TlLu₂F₇ (#65), (100) slab, 3.4 Å film by r2SCAN+SOC (remark: doubtful: it includes the strain energy of another functional's geometry) => surface energy 0.6 J/m2
ZnAgGd₂ (#123), (110) slab, 5.1 Å film by hybrid DFT (HSE06) (remark: doubtful: it includes the strain energy of another functional's geometry) => surface energy 1.0 J/m2
GaIn₃Se₃S, neutral S_In (next to 1 Ga and 3 Se) in a sheet, 32-atom cell, from the pure elements by DFT (PBEsol) => defect formation energy 2.3 eV
SnW₂TaS₈, neutral V_S (next to 2 Sn and 1 W) in a sheet, 36-atom cell by optPBE-vdW (remark: doubtful) => work function 5.6 eV